DFT results

## Ga_Si substitutional defect near the amorphous SiO2–amorphous InGaZnO4 interface, model 2, distance to interface 1 = 2.8 Å, in a-SiO2, O coordination number 4
DFT-HSE06 results
remark: one site in one model; shallow levels aren't counted; a charge that is stable in HSE06 wasn't tried in r2SCAN
stable charge state at the a-InGaZnO4 VBM: 1 e
q(EF = E_CBM), a-InGaZnO4: -1 e